amorphous In87W13 oxide
functional: r²SCAN+rVV10
remark: a learned potential made the glass
density: 7.022 g/cm³
Young's modulus: 99.6 GPa
mean coordination of the cations: 5.66
mean bond length: 2.124 Å
formation energy: -1.88 eV/atom

Al0.42Sr0.34Ti0.16Hf0.08O1.45 glass
functional: r²SCAN
remark: a learned potential made the glass
static dielectric constant: 12.6

Ge0.09Sb0.15Te0.32S0.44 glass
functional: r²SCAN with HSE06's shift
remark: a learned potential made the glass; this method failed a lab check: Tauc gap, between like materials
calculated Tauc gap: 0.994 eV

Ge0.5Si0.14Te0.15Se0.21 glass
functional: r²SCAN+rVV10
remark: a learned potential made the glass
density: 4.772 g/cm³
Young's modulus: 44.8 GPa
mean coordination: 3.29
mean bond length: 2.488 Å
formation energy: 0.00949 eV/atom

Sb–Te–Se glass (20 at.% Sb, 70 at.% Te and 10 at.% Se)
functional: r²SCAN+rVV10
remark: a learned potential made the glass
density: 5.786 g/cm³
Young's modulus: 20.3 GPa
mean coordination: 2.48
mean bond length: 2.844 Å
formation energy: 0.0359 eV/atom

Zn0.54Al0.31Ga0.15O1.23 glass
functional: r²SCAN
remark: a learned potential made the glass
static dielectric constant: 10.3

silicon yttrium boron oxynitride glass (Y/(Si+Y+B) = 0.4, B/(Si+Y+B) = 0.05, N/(N+O) = 0.43)
functional: r²SCAN+rVV10
remark: a learned potential made the glass
density: 3.845 g/cm³
Young's modulus: 115 GPa
mean coordination of the cations: 4.84
mean bond length: 2.027 Å
formation energy: -2.45 eV/atom

amorphous In52Zn25Zr13Ge10 oxide
functional: r²SCAN+rVV10
remark: a learned potential made the glass
density: 6.220 g/cm³
Young's modulus: 106 GPa
mean coordination of the cations: 5.30
mean bond length: 2.092 Å
formation energy: -2.02 eV/atom

Ge0.31Sb0.07Se0.62 glass
functional: r²SCAN with HSE06's shift
remark: a learned potential made the glass
refractive index at 1550 nm: 2.715

Ta0.73La0.27O2.23 glass
functional: r²SCAN
remark: a learned potential made the glass
static dielectric constant: 17.3

amorphous Zr47Ti31Hf11Mg11 oxide
functional: r²SCAN+rVV10
remark: a learned potential made the glass
density: 5.351 g/cm³
Young's modulus: 138 GPa
mean coordination of the cations: 6.18
mean bond length: 2.072 Å
formation energy: -3.51 eV/atom

amorphous Ge20As8S72
functional: r²SCAN with HSE06's shift
remark: a learned potential made the glass; this method failed a lab check: Tauc gap, between like materials
calculated Tauc gap: 2.60 eV

Sn0.76Si0.24O2 glass
functional: r²SCAN+rVV10
remark: a learned potential made the glass
density: 5.426 g/cm³
Young's modulus: 102 GPa
mean coordination of the cations: 5.36
mean bond length: 1.988 Å
formation energy: -1.97 eV/atom

Ga0.46Zn0.34Sn0.2O1.43 glass
functional: r²SCAN
remark: a learned potential made the glass
static dielectric constant: 12.2

silicon boron oxynitride glass (B/(Si+B) = 0.22, N/(N+O) = 0.21)
functional: r²SCAN
remark: a learned potential made the glass
static dielectric constant: 4.57

Zn0.62Ga0.28Sn0.1O1.24 glass
functional: r²SCAN with HSE06's shift
remark: a learned potential made the glass
refractive index at 633 nm: 2.007

amorphous Ta58Bi19Ti16Hf7 oxide
functional: r²SCAN with HSE06's shift
remark: a learned potential made the glass
calculated Tauc gap: 4.20 eV
refractive index at 633 nm: 2.242

amorphous Ge32Se58S10
functional: r²SCAN with HSE06's shift
remark: a learned potential made the glass
refractive index at 1550 nm: 2.384

Al0.31Ti0.24Si0.23Hf0.22O1.845 glass
functional: r²SCAN with HSE06's shift
remark: a learned potential made the glass
calculated Tauc gap: 4.37 eV
refractive index at 633 nm: 1.886

In0.19Si0.38Te0.43 glass
functional: r²SCAN+rVV10
remark: a learned potential made the glass
density: 4.736 g/cm³
Young's modulus: 32.4 GPa
mean coordination: 3.10
mean bond length: 2.623 Å
formation energy: -0.0482 eV/atom

SiBH glass (atomic ratio Si:B:H = 20:60:20, density 1.892 g/cm³)
functional: r²SCAN with HSE06's shift
remark: a learned potential made the glass; this method failed a lab check: refractive index
refractive index at 633 nm: 3.052

Ge0.31As0.27Se0.42 glass
functional: r²SCAN+D3
remark: a learned potential made the glass
formation energy: -0.0638 eV/atom

aluminum silicon barium oxynitride glass (Si/(Al+Si+Ba) = 0.3, Ba/(Al+Si+Ba) = 0.08, N/(N+O) = 0.34)
functional: r²SCAN with HSE06's shift
remark: a learned potential made the glass
calculated Tauc gap: 5.02 eV
refractive index at 633 nm: 1.779

Ge0.29Sb0.19Te0.52 glass
functional: r²SCAN with HSE06's shift
remark: a learned potential made the glass
refractive index at 1550 nm: 4.883

In0.05Se0.95 glass
functional: r²SCAN+rVV10
remark: a learned potential made the glass
density: 4.350 g/cm³
Young's modulus: 12.7 GPa
mean coordination: 2.17
mean bond length: 2.417 Å
formation energy: 0.0223 eV/atom

amorphous Hf62Ta22Si16 oxide
functional: r²SCAN+rVV10
remark: a learned potential made the glass
density: 7.985 g/cm³
Young's modulus: 118 GPa
mean coordination of the cations: 5.84
mean bond length: 2.022 Å
formation energy: -3.42 eV/atom

amorphous Al69B31 oxide
functional: r²SCAN+rVV10
remark: a learned potential made the glass
density: 2.862 g/cm³
Young's modulus: 124 GPa
mean coordination of the cations: 4.20
mean bond length: 1.719 Å
formation energy: -3.00 eV/atom

In0.55Sn0.26Si0.1Al0.09O1.68 glass
functional: r²SCAN with HSE06's shift
remark: a learned potential made the glass
refractive index at 633 nm: 1.996

Ga0.15Ge0.24Se0.525S0.085 glass
functional: HSE06
remark: a learned potential made the glass
calculated gap without tail states: 2.20 eV

Ge0.07As0.27Te0.541Se0.119 glass
functional: r²SCAN+D3
remark: a learned potential made the glass
formation energy: 0.0679 eV/atom

glassy Co0.74Ta0.1Si0.16
functional: r²SCAN
remark: a learned potential made the glass
density: 9.469 g/cm³
mean coordination: 12.4
mean bond length: 2.545 Å
formation energy: -0.0767 eV/atom

amorphous Zr70Si20Al10 oxynitride with 29% N
functional: r²SCAN with HSE06's shift
remark: a learned potential made the glass
calculated Tauc gap: 3.71 eV
refractive index at 633 nm: 2.239